## orthorhombic ordered Mo0.5W0.5Au2 [Amm2, No. 38]
mBEEF results
remark: doubtful: it includes the strain energy of another functional's geometry
mixing energy relative to MoAu2 and WAu2 in the Cmcm structure: -3.250 meV atom⁻¹

## PtSSe [R-3m], I substituting for Se, 1 in 8
optB88-vdW results
computed E_LUMO − E_HOMO: 0.000 eV

## keithconnite (Pd20Te7), substitutional Ga impurity at the Pd site (site 1 of 4), 1 out of 20
r2SCAN+SOC results
remark: doubtful: it includes the strain energy of another functional's geometry
substitution energy: -0.30 eV

## tetragonal Ba4SbTe2Br [I4/mmm, No. 139], (100)-oriented surface, thickness t = 10.3 Å
DFT-r2SCAN results
IP: 3.27 eV

## beta′-MoO3 [P21/c, No. 14], substitutional Ir impurity at the Mo site (site 1 of 2), 1 out of 8
DFT-r2SCAN results
total spin moment per cell: 3 μB

## tetragonal TaWSi4 [P4/mmm, No. 123]
DFT-PBEsol results
density of states N(E) averaged over approximately EF ± 0.2 eV: 0.214 states/eV per atom

## Ir4Cu [I4/m], (101) surface, 9.6 Å film
DFT-PBEsol results
surface energy: 3.20 J m⁻²

## hexagonal GdPdCd [P-62m, No. 189], substitutional Y impurity at the Gd site, 16.7% Y doping
DFT-r2SCAN results
density of states N(E) averaged over approximately EF ± 0.4 eV: 0.647 states/eV per atom
spin polarisation of the electronic states near the Fermi level: 8.75 %
total spin moment per cell: 37.68 μB
maximum site-projected spin moment: 7.228 μB